First-principles data

We ran transition-state theory on HSE06-D3(BJ)//r2SCAN+rVV10 on the reaction F* + Hf(NEtMe)4 → NEtMe* + HfF(NEtMe)3 (Hf(NEtMe)4 = tetrakis(ethylmethylamido)hafnium) on amorphous HfO2 with 6.7 F per nm² (1.19 nm² cell, gas at 10 Pa) (remark: not checked against measurements; one patch of a glass that a learned potential made; the slab has a lower form) and found that its EA (Arrhenius) for volatile product desorption at 250 °C is 2.01 eV and its base-10 logarithm of the product desorption rate constant in s⁻¹ at 250 °C is 2.9.
We ran transition-state theory on HSE06-D3(BJ)//r2SCAN+rVV10 on the reaction Ru(C6H6)(chd) → Ru(C6H6)* + chd (Ru(C6H6)(chd) = (benzene)(1,3-cyclohexadiene)ruthenium) on hydroxylated monoclinic ZrO₂(1̄11) with 4.5 bridging OH nm⁻² (1.33 nm² cell, gas at 10 Pa) (remark: not checked against measurements) and found that its EA (Arrhenius) for volatile product desorption at 250 °C is 0.67 eV and its base-10 logarithm of the product desorption rate constant in s⁻¹ at 250 °C is 10.1.
When the reaction O-H* + Cu(dmap)2 → O-Cu(dmap)* + Hdmap (Cu(dmap)2 = bis(1-dimethylamino-2-propoxo)copper) on methylated amorphous SiO2 (a model of SiOCH), with 2.8 Si-CH3 and 1.4 OH per nm² (1.45 nm² cell, gas at 10 Pa) is calculated with transition-state theory on ωB97M-V//r2SCAN+rVV10 (remark: not checked against measurements; one patch of a glass that a learned potential made; the slab may have a lower form), the EA (Arrhenius) for volatile product desorption at 250 °C is 1.10 eV and the base-10 logarithm of the product desorption rate constant in s⁻¹ at 250 °C is 8.7.
We ran transition-state theory on r2SCAN+rVV10 on the reaction Ru(dmpd)* + H2 → RuH* + Hdmpd on amorphous WO3 with 4.1 OH per nm² (a model of tungsten's native oxide), carrying the product of O-H* + Ru(dmpd)2 → O-Ru(dmpd)* + Hdmpd (1.46 nm² cell, gas at 10 Pa) (remark: not checked against measurements; a structure isn't fully relaxed; one patch of a glass that a learned potential made; the precursor's own reaction is doubtful) and found that its EA (Arrhenius) for volatile product desorption at 250 °C is 3.77 eV, its log10 of the pre-exponential of the product desorption step in s⁻¹ at 250 °C is 20.0 and its base-10 logarithm of the product desorption rate constant in s⁻¹ at 250 °C is -16.3.
We ran transition-state theory on optB88-vdW//r2SCAN+rVV10 on the reaction Mo(PhEt)2 → Mo(PhEt)* + PhEt (Mo(PhEt)2 = bis(ethylbenzene)molybdenum) on wurtzite CoO(0001) with 5.7 bridging OH per nm² (a model of cobalt's native oxide) (1.40 nm² cell, gas at 10 Pa) (remark: not checked against measurements; this method nearly closes the oxide's gap) and found that its EA (Arrhenius) for volatile product desorption at 250 °C is 0.79 eV and its base-10 logarithm of the product desorption rate constant in s⁻¹ at 250 °C is 9.7.
We ran transition-state theory on optB88-vdW//r2SCAN+rVV10 on the reaction C8H20NSi* + H2O → SiMe2(nBu)(NMe2) + OH* at a full inhibitor layer of butyl(dimethylamino)dimethylsilane (bound by SiMe2(nBu)(NMe2) → SiC8H20N* + ½ H2; 2.0 per nm²) on bare W(110) (1.48 nm² cell, gas at 10 Pa) (remark: r2SCAN+rVV10 missed its lab check on layers' densities and losses) and found that its EA (Arrhenius) for volatile product desorption at 250 °C is 1.23 eV and its base-10 logarithm of the product desorption rate constant in s⁻¹ at 250 °C is 7.0.
We ran transition-state theory on rev-vdW-DF2//r2SCAN+rVV10 on the reaction Ru(tmm)(CO)3 → Ru(tmm)(CO)2* + CO (Ru(tmm)(CO)3 = tricarbonyl(trimethylenemethane)ruthenium) on Si(100)-(2×1), with one NH2 and one H on each dimer, and every NH2 on the same side of the row (1.18 nm² cell, gas at 10 Pa) (remark: not checked against measurements) and found that its EA (Arrhenius) for volatile product desorption at 250 °C is 0.09 eV and its base-10 logarithm of the product desorption rate constant in s⁻¹ at 250 °C is 13.0.
When the reaction [C4H10O3P]* + Ru(tmm)(CO)3 → [C4H10O3P]Ru(tmm)(CO)2* + CO (Ru(tmm)(CO)3 = tricarbonyl(trimethylenemethane)ruthenium) at a full inhibitor layer of butylphosphonic acid (bound by BuPO3H2 + OH* → PC4H10O3* + H2O; 4.7 per nm²) on amorphous Ta₂O₅ with 4.7 OH/nm² (1.27 nm² cell, gas at 10 Pa) is calculated with transition-state theory on HSE06-D3(BJ)//r2SCAN+rVV10 (remark: not checked against measurements; one patch of a glass that a learned potential made; the separated products may be too high; the slab has a lower form; with estimated vibrations), the EA (Arrhenius) for volatile product desorption at 250 °C is 0.11 eV and the base-10 logarithm of the product desorption rate constant in s⁻¹ at 250 °C is 11.5.
When the reaction Mo(cht)(CO)3 → Mo(cht)(CO)2* + CO* (and then CO leaves to the gas; Mo(cht)(CO)3 = tricarbonyl(cycloheptatriene)molybdenum) at a full inhibitor layer of bis(dimethylamino)dimethylsilane (bound by SiMe2(NMe2)2 → SiC4H12N* + C2H6N*; 1.1 per nm²), less one molecule per cell, on bare TiN(100) slab (1.78 nm² cell, gas at 10 Pa) is calculated with transition-state theory on r2SCAN+rVV10 (remark: not checked against measurements; with estimated vibrations), the EA (Arrhenius) for volatile product desorption at 250 °C is 0.98 eV, the log10 of the pre-exponential of the product desorption step in s⁻¹ at 250 °C is 15.8 and the base-10 logarithm of the product desorption rate constant in s⁻¹ at 250 °C is 6.3.
When the reaction O-H* + MoCl5 → O-MoCl4* + HCl on rutile SnO₂(110), hydroxylated (terminal OH: 4.7 nm⁻², bridging OH: 4.7 nm⁻²) (1.29 nm² cell, gas at 10 Pa) is calculated with transition-state theory on r2SCAN+rVV10 (remark: not checked against measurements; other bonds change too; sensitive to the slab's thickness), the EA (Arrhenius) for volatile product desorption at 250 °C is 0.23 eV, the log10 of the pre-exponential of the product desorption step in s⁻¹ at 250 °C is 14.5 and the base-10 logarithm of the product desorption rate constant in s⁻¹ at 250 °C is 12.3.
We ran transition-state theory on ωB97M-V//r2SCAN+rVV10 on the reaction MoOCl3* + H2 → MoHOCl2* + HCl on amorphous TiO₂ with 4.1 OH per nm², carrying the product of O-H* + MoOCl₄ → O-MoOCl₃* + HCl (1.46 nm² cell, gas at 10 Pa) (remark: not checked against measurements; one patch of a glass that a learned potential made; with estimated vibrations) and found that its EA (Arrhenius) for volatile product desorption at 250 °C is 0.29 eV and its base-10 logarithm of the product desorption rate constant in s⁻¹ at 250 °C is 11.3.
When the reaction [C6H6N]* + Hf(NMe2)4 → NMe2* + [C6H6N]Hf(NMe2)3 (Hf(NMe2)4 = tetrakis(dimethylamido)hafnium) at a full inhibitor layer of aniline (bound by aniline + OH* → C6H6N* + H2O; 4.9 per nm²), less one molecule per cell, on ZnO(0001) (wurtzite, hydroxylated, bridging OH 5.6/nm²) (1.44 nm² cell, gas at 10 Pa) is calculated with transition-state theory on optB88-vdW//r2SCAN+rVV10 (remark: not checked against measurements; a surface atom is drawn up, over an unknown barrier; in the adsorbed product the ligand only bridges to the surface; other bonds change too; the polar slab has an unscreened field; with estimated vibrations), the EA (Arrhenius) for volatile product desorption at 250 °C is 1.75 eV and the base-10 logarithm of the product desorption rate constant in s⁻¹ at 250 °C is 6.4.
We ran transition-state theory on rev-vdW-DF2//r2SCAN+rVV10 on the reaction Mo(NMe2)3* + H2 → MoH(NMe2)2* + HNMe2 on Cu2O(100) with 5.6 bridging OH per nm² (a model of copper's native oxide), carrying the product of O-H* + Mo(NMe2)4 → O-Mo(NMe2)3* + HNMe2 (1.43 nm² cell, gas at 10 Pa) (remark: not checked against measurements; a structure isn't fully relaxed) and found that its EA (Arrhenius) for volatile product desorption at 250 °C is 0.69 eV and its base-10 logarithm of the product desorption rate constant in s⁻¹ at 250 °C is 11.2.
When the reaction Mo(PhEt)2 → Mo(PhEt)* + PhEt (Mo(PhEt)2 = bis(ethylbenzene)molybdenum) on amorphous Al2O3 with 7.2 F per nm² (2.22 nm² cell, gas at 10 Pa) is calculated with transition-state theory on HSE06-D3(BJ)//r2SCAN+rVV10 (remark: not checked against measurements; a structure isn't fully relaxed; its electronic state is in doubt; one patch of a glass that a learned potential made; the slab has a lower form), the EA (Arrhenius) for volatile product desorption at 250 °C is 0.57 eV and the base-10 logarithm of the product desorption rate constant in s⁻¹ at 250 °C is 11.7.
When the reaction C6H9* + H2 → BuCCH + H* at a full inhibitor layer of 1-hexyne (bound by BuCCH → C6H9* + ½ H2; 6.3 per nm²) on bare Ru(0001) slab (1.57 nm² cell, gas at 10 Pa) is calculated with transition-state theory on r2SCAN+rVV10 (remark: this method missed its lab check on layers' densities and losses), the EA (Arrhenius) for volatile product desorption at 250 °C is 1.81 eV, the log10 of the pre-exponential of the product desorption step in s⁻¹ at 250 °C is 20.9 and the base-10 logarithm of the product desorption rate constant in s⁻¹ at 250 °C is 3.5.
We ran transition-state theory on rev-vdW-DF2//r2SCAN+rVV10 on the reaction [C6H6N]* + Ir(MeCp)(chd) → MeCp* + [C6H6N]Ir(chd) (Ir(MeCp)(chd) = (1,3-cyclohexadiene)(methylcyclopentadienyl)iridium) at a full inhibitor layer of aniline (bound by aniline → C6H6N* + ½ H2; 5.4 per nm²), less one molecule per cell, on bare Cu(111) slab (1.48 nm² cell, gas at 10 Pa) (remark: not checked against measurements; with estimated vibrations) and found that its EA (Arrhenius) for volatile product desorption at 250 °C is 1.19 eV and its base-10 logarithm of the product desorption rate constant in s⁻¹ at 250 °C is 5.4.